Computed values

compound & space group & system & functional & remark & result \\
\hline
Ag3NbS4 & P-43m & - & vdW-DF & without LO-TO splitting & top optical phonon 357 cm⁻¹ \\
LuGa$_3$SiGe$_3$O$_{14}$ & #12 & - & SevenNet-0 (machine-learned potential) & - & shear modulus (Hill average) 59.98 GPa; Young's modulus (Hill average) 162.9 GPa; highest zone-centre vibration of the computed cell 880.9 cm⁻¹; Poisson's ratio (Hill average) 0.358; longitudinal speed of sound in a polycrystal 6.512 km/s; transverse speed of sound in a polycrystal 3.059 km/s \\
ordered AlP$_{0.75}$As$_{0.25}$ & #25 & - & AK13 & - & mean electronic relative permittivity 6.640; long-wavelength refractive index (mean over directions) 2.577 \\
ordered In$_{0.25}$Al$_{0.75}$Sb & #25 & +1.6% uniaxial strain along [100], other dimensions held & r²SCAN & - & mean distance to the nearest neighbour 2.700 Å; shortest distance from Al to its first shell of neighbours 2.675 Å; longest distance from Al to its first shell of neighbours 2.714 Å \\